{"formula": "hexagonal Zr", "sg": "P63/mmc, hexagonal", "case": "Mo_Zr at an edge ⟨a⟩ dislocation with a prismatic glide plane, b = 1/3⟨11-20⟩, line direction [0001], slip plane (1-100), one defect per 10.2 Å of dislocation line", "xc": "PBEsol", "distance from Mo to its nearest atom (in the bulk) [Å]": 2.86, "Löwdin charge of Mo (in the bulk) [e]": 0.08}
{"formula": "cubic Si", "sg": "Fd-3m, cubic", "case": "substitutional Mo on the Si site at the 30° Shockley partial dislocation, Burgers vector 1/6⟨112⟩, line along ⟨110⟩, glide plane (111), core structure: glide set, with its core atoms paired along the line, one defect per 15.4 Å of line", "xc": "r2SCAN", "distance from Mo to its nearest atom (in the bulk, charge 0) [Å]": 2.45, "Löwdin charge of Mo (in the bulk, charge 0) [e]": 0.42, "Hirshfeld moment of Mo (in the bulk, charge 0) [μB]": 1.62, "relaxation volume (in the bulk, charge 0) [Å³]": 5.9}